| crystal | symmetry | theory | remark | result |
|---|---|---|---|---|
| CaAu2(SO4)4 | C2/m | r²SCAN | - | highest phonon frequency 1373 cm-1; highest longitudinal phonon frequency at gamma 1350 cm-1; mean phonon frequency 504 cm-1; Debye temperature of the mean phonon frequency 966 K; widest phonon gap 135 cm-1; zero point energy 93.7 meV/atom |
| cesium indium aluminum iodide CsInAl2I8 | R-3 | r²SCAN+rVV10 | - | highest phonon frequency 361 cm-1; highest longitudinal phonon frequency at gamma 361 cm-1 |
| Fe2C2N3H3F5 | C2/c | r²SCAN | - | highest phonon frequency 3324 cm-1; mean phonon frequency 723 cm-1; Debye temperature of the mean phonon frequency 1387 K; widest phonon gap 1723 cm-1; zero point energy 134.5 meV/atom; isochoric specific heat at 298 K 0.804 J/(g K) |
| FeAl | P4/mmm | r²SCAN | - | highest phonon frequency 398 cm-1; mean phonon frequency 245 cm-1; Debye temperature of the mean phonon frequency 471 K; widest phonon gap 0 cm-1; zero point energy 45.6 meV/atom; isochoric specific heat at 298 K 0.530 J/(g K) |
| copper gallium oxide (CuGaO2) | Pna2_1 | r²SCAN | - | highest phonon frequency 711 cm-1; highest longitudinal phonon frequency at gamma 711 cm-1; mean phonon frequency 309 cm-1; Debye temperature of the mean phonon frequency 592 K; widest phonon gap 103 cm-1; zero point energy 57.4 meV/atom |
| SbAsSe3 | Pnma | r²SCAN+rVV10 | - | highest phonon frequency 241 cm-1; highest longitudinal phonon frequency at gamma 241 cm-1; mean phonon frequency 121 cm-1; Debye temperature of the mean phonon frequency 232 K; widest phonon gap 0 cm-1; zero point energy 22.5 meV/atom |
| CaAsP | C2 | r²SCAN | - | highest phonon frequency 417 cm-1; mean phonon frequency 192 cm-1; Debye temperature of the mean phonon frequency 369 K; widest phonon gap 57 cm-1; zero point energy 35.8 meV/atom; isochoric specific heat at 298 K 0.471 J/(g K) |
| K3BiF7 | Cm | r²SCAN | has imaginary modes; may be too low, without LO-TO splitting | highest phonon frequency 444 cm-1 |
| La2MgZnS5 | Cmc21 | r²SCAN | - | highest phonon frequency 357 cm-1; highest longitudinal phonon frequency at gamma 356 cm-1; mean phonon frequency 191 cm-1; Debye temperature of the mean phonon frequency 366 K; widest phonon gap 0 cm-1; zero point energy 35.4 meV/atom |
| molybdenum pentafluoride (MoF5) | Pbcm | r²SCAN+U+rVV10 | - | highest phonon frequency 792 cm-1; highest longitudinal phonon frequency at gamma 792 cm-1; mean phonon frequency 307 cm-1; Debye temperature of the mean phonon frequency 589 K; widest phonon gap 135 cm-1; zero point energy 57.1 meV/atom |
| cesium dihydrogen phosphite (CsH2PO3) | P2_1/c | r²SCAN | - | highest phonon frequency 3068 cm-1; highest longitudinal phonon frequency at gamma 3068 cm-1; mean phonon frequency 714 cm-1; Debye temperature of the mean phonon frequency 1370 K; widest phonon gap 1112 cm-1; zero point energy 132.8 meV/atom |
| MnTa2O6 | Pbcn | r²SCAN+U | - | highest phonon frequency 877 cm-1; mean phonon frequency 368 cm-1; Debye temperature of the mean phonon frequency 707 K; widest phonon gap 0 cm-1; zero point energy 68.5 meV/atom; isochoric specific heat at 298 K 0.330 J/(g K) |